{"compound": "MnTiNbAu", "space_group": "P4mm", "method": "rSCAN", "electronic density of states near the Fermi level (within about 0.2 eV) [states/eV per atom]": 0.700, "average electron speed at the Fermi level [10⁵ m/s]": 3.582, "spin polarization around the Fermi energy [%]": -30.32, "largest on-site spin moment [Bohr magnetons]": 3.569}
{"compound": "Ba₂KOSb", "space_group": "P4/mmm", "method": "mBJ", "conduction-band effective mass [m0]": 0.26}
{"compound": "CoCsO₂", "space_group": "P4/nmm", "method": "PBEsol", "remark": "not the ground state; doubtful: it relaxed to a cell whose proportions differ from the given one's by over 8%", "lowest optical phonon frequency at Γ (imaginary shown as negative) [1/cm]": -73.59}
{"compound": "Ge₃Ru₄SiSr₂", "space_group": "Amm2", "method": "PET-OMat-S (machine-learned potential)", "transverse sound velocity vt of the polycrystalline aggregate [km/s]": 2.742, "θD from elastic constants [K]": 335.4}
{"compound": "Al₂As₃Ga", "space_group": "Cmc2₁", "method": "LMBJ", "conduction-band effective mass [m0]": 0.23}
{"compound": "Ag₂K₂Se₄Ti", "space_group": "C222", "method": "r2SCAN+rVV10", "atomic volume [Å3/atom]": 27.1}
{"compound": "Br₅ClCs₂Li₄", "space_group": "I-42m", "system": "[100], [001] shear strain component = +2.4%", "method": "r2SCAN", "lowest optical phonon frequency at Γ (imaginary shown as negative) [1/cm]": 46.79, "average high-frequency dielectric constant": 2.739, "n∞ (orientational average)": 1.655}
{"compound": "Br₃CsIn", "space_group": "Fm-3m", "method": "PBEsol", "remark": "without LO-TO splitting", "highest optical phonon frequency at Γ [1/cm]": 158}